Calculated properties

According to revPBE, rock-salt LuS (Fm-3m) has a near-Fermi-level density of states (DOS, window half-width ≈ 0.2 eV) of 0.405 states/eV per atom and an average band velocity magnitude at EF of 9.647 10⁵ m/s. According to DFT (PBE), Sr2NbRuO6 (I4/m) has a near-Fermi-level density of states (DOS, window half-width ≈ 0.2 eV) of 0.327 states/eV per atom, an electron spin polarization in an energy window around EF of -81.63 % and a maximum atom-resolved spin moment of 0.648 μB. At the LAK level, ordered Hf0.8Zr0.2N (R-3m, No. 166) shows a near-Fermi-level density of states (DOS, window half-width ≈ 0.2 eV) of 0.292 states/eV per atom. At the DFT (PBE) level, HfVNb2N4 (P2/m, No. 10) (+1.6% biaxial strain parallel to (100)) shows a near-Fermi-level density of states (DOS, window half-width ≈ 0.2 eV) of 0.556 states/eV per atom, an energy relative to the unstrained structure of 6.993 meV/atom and a mean in-plane normal stress in the tension-positive convention of 6.696 GPa. At the DFT-LDA level, ordered Ta0.75Nb0.25C (R-3m, No. 166) (-1.5% biaxial strain parallel to (0001)) shows a near-Fermi-level density of states (DOS, window half-width ≈ 0.2 eV) of 0.325 states/eV per atom and a mean in-plane normal stress in the tension-positive convention of -10.18 GPa. At the rSCAN level, TaMo2CN2 (P-6m2, No. 187) shows a near-Fermi-level density of states (DOS, window half-width ≈ 0.2 eV) of 0.292 states/eV per atom. According to r2SCAN meta-GGA, MnCoPd3Ni3 (P-4m2, No. 115) has a near-Fermi-level density of states (DOS, window half-width ≈ 0.2 eV) of 0.566 states/eV per atom, an electron spin polarization in an energy window around EF of -50.72 % and a maximum atom-resolved spin moment of 3.826 μB. At the DFT (PBEsol) level, AuNiPdGe (P3m1, No. 156) shows a near-Fermi-level density of states (DOS, window half-width ≈ 0.2 eV) of 0.623 states/eV per atom. According to r2SCAN meta-GGA, Ir3PdGeSi3 (Pm, No. 6) has a near-Fermi-level density of states (DOS, window half-width ≈ 0.2 eV) of 0.207 states/eV per atom. At the r2SCAN meta-GGA level, LaAu2Si2 (I4/mmm, No. 139) (under biaxial strain of -1.5% in the (001) plane, other dimensions fixed) shows a near-Fermi-level density of states (DOS, window half-width ≈ 0.2 eV) of 0.250 states/eV per atom, an energy relative to the unstrained structure of 7.158 meV/atom and a mean in-plane normal stress in the tension-positive convention of -4.052 GPa. At the DFT (PBEsol) level, Ag3Zn (Pm-3m, No. 221) (using the Hg3Zn cell parameters) shows a near-Fermi-level density of states (DOS, window half-width ≈ 0.2 eV) of 0.346 states/eV per atom. At the r²SCAN+rVV10 level, 1T-titanium(IV) selenide shows a near-Fermi-level density of states (DOS, window half-width ≈ 0.2 eV) of 0.198 states/eV per atom and an average band velocity magnitude at EF of 3.428 10⁵ m/s. At the DFT-LDA level, CoSi (P63/mmc) shows a near-Fermi-level density of states (DOS, window half-width ≈ 0.2 eV) of 0.838 states/eV per atom. At the r2SCAN meta-GGA level, NaGa3Al (P6/mmm, No. 191) (remark: doubtful) shows a near-Fermi-level density of states (DOS, window half-width ≈ 0.2 eV) of 0.323 states/eV per atom. According to DFT (PBE), HfZr2NbN4 (Cmmm, No. 65) has a near-Fermi-level density of states (DOS, window half-width ≈ 0.2 eV) of 0.367 states/eV per atom. At the DFT (PBE) level, ordered Zr2AlSb0.5P0.5 (Pm, No. 6) (under biaxial strain of +3% in the (001) plane, other dimensions fixed) shows a near-Fermi-level density of states (DOS, window half-width ≈ 0.2 eV) of 0.352 states/eV per atom, an energy relative to the unstrained structure of 27.41 meV/atom and a mean in-plane normal stress in the tension-positive convention of 6.879 GPa.